Calculated properties

La4AuTe3 (space group Cmmm), temperature: 300 by Boltzmann equation in PET-OMat, on a structure that the potential relaxed and DFT didn't => average phonon linewidth-to-frequency ratio at 300 K from the Boltzmann transport equation with a machine-learned interatomic potential 1.19 %, off-diagonal fraction κOD/κL at 300 K (phonon Boltzmann transport, MLFF) 3.64 %, 4-phonon scattering normalised by total scattering for heat-transporting modes at 300 K (phonon Boltzmann equation, MLFF) 14.9 %, phonon mean-free-path at a normalised accumulated thermal conductivity of 0.5 at 300 K (Peierls–Boltzmann equation, ML interatomic potential) 26.2 nm
Hg3Te2Se (space group Imm2), temperature: 300 by Boltzmann equation in PET-MAD, on a structure that the potential relaxed and DFT didn't => average phonon linewidth-to-frequency ratio at 300 K from the Boltzmann transport equation with a machine-learned interatomic potential 7.57 %, off-diagonal fraction κOD/κL at 300 K (phonon Boltzmann transport, MLFF) 10.18 %, 4-phonon scattering normalised by total scattering for heat-transporting modes at 300 K (phonon Boltzmann equation, MLFF) 55.5 %, phonon mean-free-path at a normalised accumulated thermal conductivity of 0.5 at 300 K (Peierls–Boltzmann equation, ML interatomic potential) 42.3 nm
Pb2V3O9 (space group Cc), temperature: 300 by Boltzmann equation in PET-OMat, on a structure that the potential relaxed and DFT didn't => average phonon linewidth-to-frequency ratio at 300 K from the Boltzmann transport equation with a machine-learned interatomic potential 14.89 %
alpha-MnMoO4, temperature: 300 by Boltzmann equation in PET-OMat, on a structure that the potential relaxed and DFT didn't => average phonon linewidth-to-frequency ratio at 300 K from the Boltzmann transport equation with a machine-learned interatomic potential 8.00 %
Cu2NiTeO6 (space group Ibca), temperature: 300 by Boltzmann equation in PET-OMat, on a structure that the potential relaxed and DFT didn't => average phonon linewidth-to-frequency ratio at 300 K from the Boltzmann transport equation with a machine-learned interatomic potential 6.37 %, off-diagonal fraction κOD/κL at 300 K (phonon Boltzmann transport, MLFF) 30.16 %, 4-phonon scattering normalised by total scattering for heat-transporting modes at 300 K (phonon Boltzmann equation, MLFF) 16.6 %, phonon mean-free-path at a normalised accumulated thermal conductivity of 0.5 at 300 K (Peierls–Boltzmann equation, ML interatomic potential) 24.6 nm
BaTa4O6 (space group P4/mmm), temperature: 300 by Boltzmann equation in PET-MAD, on a structure that the potential relaxed and DFT didn't => average phonon linewidth-to-frequency ratio at 300 K from the Boltzmann transport equation with a machine-learned interatomic potential 0.63 %, off-diagonal fraction κOD/κL at 300 K (phonon Boltzmann transport, MLFF) 1.33 %, 4-phonon scattering normalised by total scattering for heat-transporting modes at 300 K (phonon Boltzmann equation, MLFF) 9.0 %, phonon mean-free-path at a normalised accumulated thermal conductivity of 0.5 at 300 K (Peierls–Boltzmann equation, ML interatomic potential) 30.3 nm
Cu3VO6 (space group Cmc21), temperature: 300 by Boltzmann equation in PET-OMat, on a structure that the potential relaxed and DFT didn't => average phonon linewidth-to-frequency ratio at 300 K from the Boltzmann transport equation with a machine-learned interatomic potential 8.48 %
RbIn5S6 (space group P21/m), temperature: 300 by Boltzmann equation in PET-MAD, on a structure that the potential relaxed and DFT didn't => average phonon linewidth-to-frequency ratio at 300 K from the Boltzmann transport equation with a machine-learned interatomic potential 10.30 %